Calculated properties

| Crystal | Symmetry | Method | Remark | Enthalpy of mixing ΔH_mix from the P-6m2 end members TiO and TiSe [meV per atom] |
|---|---|---|---|---|
| Ti2SeO | P-62m | BEEF-vdW | doubtful: the cell and its end members may not have kept one structure | 431.3 |
| Ti6SeO5 | P-62m | LAK | doubtful: it includes the strain energy of another functional's geometry | 238.0 |